- KHf3N4 in R-3m: r2SCAN+rVV10 enthalpy of formation -1.73 eV/atom